Formula & System & Theory & Remark & Result \\
\hline
bare InN(10-10) & reaction In(CH3)3(g) → In(CH3)2* + CH3* (dissociative adsorption; In(CH3)2 goes to the N atom and CH3 to the In atom) at two bonded surface atoms (bare In and bare N), in-plane supercell area 1.61 nm² & r²SCAN+rVV10 & not checked against measurements & adsorption energy prior to reaction, negative for binding -2.04 eV; energy of the product relative to the separated reactants -2.60 eV \\
Ge(100)-2×1 covered by OH and H (one each per dimer), same-side OH arrangement along the dimer row & reaction O-H* + Ti(OiPr)4 → O-Ti(OiPr)3* + iPrOH (first ligand exchange), in-plane supercell area 1.28 nm² & r²SCAN+rVV10 & not checked against measurements & adsorption energy prior to reaction, negative for binding -1.30 eV; energy of reaction between isolated reactants and isolated products -0.84 eV; reaction energy at the most stable site found, from separated reactants to separated products -0.90 eV; reaction energy to the adsorbed product state, referenced to the separated reactants, before desorption -1.40 eV; energy required to desorb the gaseous product 0.56 eV \\
β-Si3N4(0001) with a NH2 coverage of 6.0 nm⁻² and a NH coverage of 6.0 nm⁻² & etch step (*N)2SiF2 + FNO(g) → (*N)SiF3 + *N(NO) (FNO breaking the Si-N back bond; once the site has reacted with 1 HF; the site also has a dative bond to *NH2), 1.50 nm² slab cell & r²SCAN+rVV10 & not checked against measurements & pre-reaction adsorption energy, negative for a bound state -0.48 eV; E(product) − E(separated reactants) -0.83 eV \\
Si(111), with one H on each top Si atom & etch step (*Si)3Si• + CH2F2(g) → (*Si)3SiF + CH2F(g) (the dangling bond taking F from CH2F2), 1.15 nm² cell & HSE06-D3(BJ)//r²SCAN+rVV10 with a ωB97M-V cluster correction & not checked against measurements & pre-reaction adsorption energy (negative = favorable) -0.16 eV; E(separated products) − E(separated reactants) -0.61 eV; E(adsorbed products) − E(separated reactants) -0.75 eV; E_des of the gaseous product 0.14 eV \\